DFT results

O vacancy near the amorphous La2O3/amorphous SiO2 interface, 1.2 Å into the amorphous SiO2 from interface 1, total charge 0, reaction: Si-Si + HF → Si-F + H-Si; HISS (remark: one path at one site in one model; may include a change elsewhere in the stack; not checked against measurements); activation barrier in the forward direction 1.71 eV
an O vacancy near the interface of SiO2 on Si(001) (model 3), 5.7 Å into the amorphous SiO2 from interface 1, total charge 0, reaction: Si-Si + NH3 → Si-NH2 + H-Si; hybrid DFT (HSE06) (remark: one path at one site in one model; an end point may not be fully relaxed; may include a change elsewhere in the stack; not checked against measurements); activation barrier in the forward direction 0.96 eV; back-reaction barrier, Eb,rev 2.20 eV; reaction energy, ΔE -1.24 eV
O vacancy in the near-interface region of La-doped HfO2/SiO2 on Si(001), 1.0 Å into the amorphous HfO2 from interface 2, the first interface of SiO2 with HfO2, total charge 0, reaction: the O vacancy + H2 → 2 H on its cations; DFT (r2SCAN) (remark: one path at one site in one model; not checked against measurements); activation barrier in the forward direction 0.44 eV; back-reaction barrier, Eb,rev 1.09 eV; reaction energy, ΔE -0.64 eV
an O vacancy near the interface of amorphous HfO2 on amorphous SiO2, 0.6 Å into the amorphous HfO2 from interface 2, total charge +2, reaction: H in the O vacancy + H on a nearby anion → the vacancy + H2; DFT (r2SCAN) (remark: one path at one site in one model; may include a change elsewhere in the stack; an end point may not be fully relaxed; the reactants have a lower arrangement; not checked against measurements); activation barrier in the forward direction 1.21 eV
O_2Ge≡Si• near the interface of SiO2 on Ge(001), 1.1 Å into the amorphous SiO2 from interface 2, total charge 0, reaction: Si• + HCl → Si-Cl + H; DFT (r2SCAN) (remark: one path at one site in one model; not checked against measurements); activation barrier in the forward direction 0.28 eV
germanium dangling bond with two Ge neighbors and one O neighbor, near the interface between Ge(001) and GeO2, 0.9 Å into the Ge from interface 1, total charge 0, reaction: Ge• + HF → Ge-F + H; hybrid DFT (HSE06) (remark: one path at one site in one model; a route with other bond changes is lower; the path isn't fully converged; more than one step, with one saddle converged; not checked against measurements); activation barrier in the forward direction 1.72 eV
Si dangling bond backed by two Si and one Ge near the interface of the HfO2/SiO2 stack on Si0.75Ge0.25(001) strained to Si, 0.4 Å into the Si0.75Ge0.25 from interface 1, the upper (001) face of Si0.75Ge0.25 against SiO2, total charge 0, reaction: Si-H + HF → Si-F + H2; DFT (r2SCAN) (remark: one path at one site in one model; not checked against measurements); activation barrier in the forward direction 2.22 eV; back-reaction barrier, Eb,rev 2.48 eV; reaction energy, ΔE -0.26 eV
V_O near the a-Al2O3/β-Ga2O3(-201) interface, 0.7 Å into the amorphous Al2O3 from interface 2, total charge +2, reaction: H in the O vacancy + H on a nearby anion → the vacancy + H2; HISS (remark: one path at one site in one model; the reactants have a lower arrangement; not checked against measurements); activation barrier in the forward direction 0.65 eV; reaction energy, ΔE 0.43 eV
intact Si-O bond near the HfO2/Si interface on the (001) face, 0.1 Å into the Si from interface 2, the lower (001) face of Si against HfO2, total charge 0, reaction: Si-O + H2 → Si-H + H-O; DFT (r2SCAN) (remark: one path at one site in one model; not checked against measurements); activation barrier in the forward direction 2.30 eV
a Ge dangling bond (backed by three Ge) near the interface of HfO2 on Ge(001), 0.6 Å into the Ge from interface 1, the upper (001) face of Ge against HfO2, total charge 0, reaction: Ge-H → bare Ge + H in a nearby bond; hybrid DFT (HSE06) (remark: one path at one site in one model; a route with other bond changes is lower; the bonds that change differ from those named; not checked against measurements); activation barrier in the forward direction 1.95 eV; back-reaction barrier, Eb,rev 0.75 eV
germanium dangling bond with two Ge neighbors and one O neighbor, near the interface between Ge(001) and Al2O3, 0.9 Å into the Ge from interface 1, the upper (001) face of Ge against Al2O3, total charge 0, reaction: Ge• + HCl → Ge-Cl + H; r²SCAN+rVV10 (remark: one path at one site in one model; the released atom ends up bonded, not free; not checked against measurements); activation barrier in the forward direction 0.25 eV
silicon dangling bond with two Si neighbors and one O neighbor, near the interface between Si(001) and Al2O3, 0.6 Å into the Si from interface 1, the upper (001) face of Si against Al2O3, total charge 0, reaction: among the atoms of Si-H + HCl, a step that breaks Si-H and O-H and forms Si-Cl, Al-O and H-H; RPBE (remark: one path at one site in one model; a more direct path may be much lower; not checked against measurements); activation barrier in the forward direction 0.87 eV
Si dangling bond back-bonded to three O atoms near the interface of SiO2 on Si0.75Ge0.25(110) strained to Si, 4.3 Å into the amorphous SiO2 from interface 2, total charge 0, reaction: Si-H + HF → Si-F + H2; hybrid DFT (HSE06) (remark: one path at one site in one model; not checked against measurements); activation barrier in the forward direction 1.71 eV
O vacancy near the interface of amorphous SiO2 on single-layer MoS2, 8.0 Å into the amorphous SiO2 from interface 1, total charge +1, reaction: Si-H-Si → Si-Si + H on a nearby anion; HISS (remark: one path at one site in one model; may include a change elsewhere in the stack; not checked against measurements); activation barrier in the forward direction 2.74 eV
an O vacancy near the interface of SiO2 on the polar faces of GaN, 3.0 Å into the amorphous SiO2 from interface 1, the Ga face, (0001), of GaN against SiO2, total charge 0, reaction: Si-Si + H2O → Si-OH + H-Si; DFT (r2SCAN) (remark: one path at one site in one model; may include a change elsewhere in the stack; not checked against measurements); activation barrier in the forward direction 1.00 eV; back-reaction barrier, Eb,rev 1.81 eV; reaction energy, ΔE -0.81 eV
O vacancy near the amorphous Hf0.5Zr0.5O2/amorphous SiO2 interface, 0.3 Å into the amorphous Hf0.5Zr0.5O2 from interface 1, total charge 0, reaction: the O vacancy + H2 → 2 H on its cations; r²SCAN+rVV10 (remark: one path at one site in one model; the H2 is bound to the site; the reactants have a lower arrangement; not checked against measurements); activation barrier in the forward direction 0.11 eV; reaction energy, ΔE -1.14 eV